Calculated properties

At the rev-vdW-DF2 level, the breakup of the adsorbed ruthenium complex Ru(cyclo[CH2CHCHCHCHCH])(CO)3 into surface-bound Ru(CO)3 and cyclo[CH2CHCHCHCHCH] fragments on RuAl(110) terminated by aluminum and ruthenium (remark: an earlier saddle may be higher) shows a Ru-C bond length in the transition state (breaking bond) of 3.15 Å, a magnitude of the TS imaginary frequency with the slab atoms held fixed of 111 cm⁻¹, a total net Bader charge of the adsorbed species in the TS geometry of -1.55 e and a change in forward activation energy on including zero-point energy of 0.03 eV.

At the rev-vdW-DF2 level, the reaction Ru(C2H5)Cp(CO)2* → RuCp(CO)2* + C2H5* on Ru(10-15) precovered with 8.9 O per nm² (A = 1.69 nm²) (remark: the layer has a lower arrangement that the search missed; the program warned about an electronic state; the layer rearranges into a higher form than its reference, and a lower one may exist; the search may have missed a lower arrangement of the layer) shows a Ru-C bond length in the transition state (breaking bond) of 3.33 Å, a magnitude of the TS imaginary frequency with the slab atoms held fixed of 131 cm⁻¹, a total net Bader charge of the adsorbed species in the TS geometry of 0.18 e and a change in forward activation energy on including zero-point energy of -0.11 eV.